First-principles data

crystal  system  method  remark  ΔE‡ (forward) [eV]  energy of the transition state relative to the final state [eV]
O vacancy near the interface of SiO2 on the (0001) and (000-1) faces of 4H-SiC  3.5 Å into the amorphous SiO2 from interface 1, the Si face, (0001), of 4H-SiC against SiO2, total charge 0, reaction: Si-Si + NH3 → Si-NH2 + H-Si  r2SCAN meta-GGA  one path at one site in one model; the bonds that change differ from those named; more than one step, with one saddle converged; not checked against measurements  3.76  4.18